DFT results

RPA@r2SCAN predicts that B4P2NSb (space group P-4m2) has an E_form of 0.0 eV atom⁻¹. r2SCAN predicts that Cu1 S1 (space group F-43m) has an E_form of -0.3 eV atom⁻¹. Measurements on Cu1 S1 (P63/mmc) find a formation enthalpy of -53.1 kJ/mol, or -0.275 eV/atom (298 K). PBEsol gives Se1 Si2 Te1 Zr2 (space group P4mm) (-2% (110) biaxial strain) a near-Fermi-level density of states (DOS, window half-width ≈ 0.2 eV) of 0.103 states/eV per atom, an energy relative to the unstrained structure of 11.49 meV/atom and an average in-plane normal stress (+ tensile, − compressive) of -4.917 GPa. PBEsol+D3 predicts that BiSbO4 (space group P1) (remark: doubtful: it includes the strain energy of another functional's geometry) has a mixing enthalpy with respect to C2/c BiO2 and C2/c SbO2 of -4.096 meV/atom. PBEsol gives Ag1 Ba1 I3 (space group C2/m) an E_form of -1.3 eV atom⁻¹. PBEsol gives C2 S1 Se1 Y4 (space group P-6m2) a K_0 of 109 GPa. LDA predicts that Cd3Zn2Se2Te3 (space group Imm2) (+2% biaxial strain in the (010) plane, other dimensions held) has a theoretical lowest direct bandgap of 0.423 eV. PET-MAD-S 1.6 (machine-learned potential) predicts that Al5P4As (space group Imm2) has a Hill shear modulus of 46.08 GPa, a Hill-averaged Young's modulus of 115.3 GPa, a Hill-averaged Poisson ratio of 0.251, a Vickers hardness (empirical model) of 6.959 GPa, an aggregate compressional wave velocity V_P of 7.239 km s⁻¹ and a transverse acoustic velocity v_T in polycrystalline form of 4.177 km s⁻¹. PBEsol+SOC predicts that Al1 B1 Ga1 La1 Mn2 (space group P4mm) has a magnetic moment of 0.4 μB per atom. BLYP gives N1 Si2 Sr6 (space group Fm-3m) a theoretical electronic band gap of 0.0 eV. PBEsol gives Li1 S1 Se1 Y1 (space group R3m) an electron band mass of 0.42 mₑ. AM05 predicts that Mn1 Sn1 Zn1 (space group P4/nmm) (remark: not the ground state) has an E_form of 0.0 eV atom⁻¹. PBEsol predicts that Ag3 Sc2 Zr1 (space group P4/mmm) has an in-plane ρλ product of 9.172 10⁻¹⁶ Ω m², a ρ_0 × λ (∥ c) of 13.09 10⁻¹⁶ Ω m² and a Hill-averaged Poisson ratio of 0.379. PBEsol gives CaZrO3 (space group R-3c) a hole effective mass (harmonic mean over directions) of 0.740 mₑ. r2SCAN gives F8 Mg1 Sr1 Zn2 (space group Cmmm) (remark: without LO-TO splitting) a top zone-centre optical mode of 511 cm⁻¹. PBEsol gives Al1 B2 La1 O6 (space group R-3) (remark: without LO-TO splitting) a top zone-centre optical mode of 1248 cm⁻¹. HSE06 predicts that Cd1 Cs2 S1 Se1 (space group Ima2) has an E_form of -1.1 eV atom⁻¹. PBEsol predicts that Ba1 La1 Sb2 Zn2 (space group P-3m1) has an elastic stiffness c33 of 68.02 GPa, an elastic stiffness c44 of 41.76 GPa, an orientationally averaged unscreened plasma frequency of 2.942 eV, a Drude ħω_p (ab-plane component) of 3.011 eV, a free-carrier plasma energy in the c direction of 2.801 eV and a ρ_0λ averaged over transport directions of 22.14 10⁻¹⁶ Ω m². r2SCAN predicts that B20 PtAl (+2.4% [111] uniaxial strain) has a unit-cell parameter a of 4.894 angstrom, a ρ of 12.60 g cm⁻³, an avg. NN distance r_NN of 2.597 angstrom, a shortest Pt nearest-neighbour distance of 2.593 angstrom, a longest center-to-vertex distance in the Pt coordination polyhedron of 2.685 angstrom and an average lateral strain of -0.746 %. When unstrained PtAl (FeSi type, P213) is measured, a = 4.866 Å. When unstrained PtAl (P213) is measured, the density is 12.8 g/cm³ (X-ray). PBEsol gives Ag1 Pd1 Y2 (space group P4/mmm) a lowest optical-branch frequency at the BZ center (negative for an imaginary mode) of 83.89 cm⁻¹. rev-vdW-DF2 gives Hf1 S1 Se1 (space group P3m1) (-3% (0001) biaxial strain) an energy relative to the unstrained structure of 22.05 meV/atom and an average in-plane normal stress (+ tensile, − compressive) of -5.110 GPa. optB86b-vdW gives Cu3 Ir4 (space group R3) a cell volume per atom of 13 A^3/atom. vdW-DF3-opt2 predicts that Al3 In2 P5 (space group I-4m2) (external pressure of 3 GPa) has a theoretical lowest direct bandgap of 1.350 eV. PBEsol gives Mg2CdHgS2Se2 (space group Pmm2) (+3% biaxial strain in the (010) plane, other dimensions held) an energy relative to the unstrained structure of 16.25 meV/atom and an average in-plane normal stress (+ tensile, − compressive) of 3.219 GPa. DD-RSH-CAM gives H2 K2 Se1 (space group C2/c) (at the lattice parameters of K2H2Te) a theoretical lowest direct bandgap of 5.097 eV. r2SCAN gives BaSr3SSe3 (space group Pmmm) a cell volume per atom of 32 A^3/atom. r2SCAN gives As5 In8 Sb3 (space group R3m) a ρ of 5.558 g cm⁻³, an avg. NN distance r_NN of 2.686 angstrom, a unit-cell parameter a of 4.440 angstrom, a lattice constant c of 87.08 angstrom and an average distance from the In site to its 4 nearest neighbors of 2.721 angstrom. HSE06 predicts that In1 La1 Se2 (space group R3m) has a theoretical electronic band gap of 1.7 eV. r2SCAN gives Mg1 Pd2 Zn3 (space group P6/mmm) a ρ_0 × λ (∥ c) of 7.839 10⁻¹⁶ Ω m². rev-vdW-DF2 gives NiAu3 (space group P4/mmm) a near-Fermi-level density of states (DOS, window half-width ≈ 0.2 eV) of 0.562 states/eV per atom and a ⟨v_F⟩ of 5.262 10⁵ m/s. r2SCAN predicts that Al3 In2 N5 (space group R3m) (-1% (0001) biaxial strain) has a theoretical electronic band gap of 1.3 eV. DD-RSH-CAM gives wurtzite SiC a theoretical electronic band gap of 3.5 eV. In experiments on SiC (P63mc), the band gap is 3.2 eV (2H).